First-principles data

crystal; space group; system; functional; remark; mean density of states in a window of roughly ±0.2 eV centred on EF [states/eV per atom]
tetragonal Al2Ti3Zn(101); P4/mmm, no. 123; 10.8 Å slab; HSE06; -; 0.624
hexagonal BiCuYb; P63mc, no. 186; -; HSE06; doubtful; 0.049
orthorhombic PdV(100); Pnma, no. 62; 4.6 Å slab; PBEsol; -; 0.981
monoclinic Sb5Sc6Se(010); C2/m, no. 12; 18.3 Å slab; HSE06; -; 0.266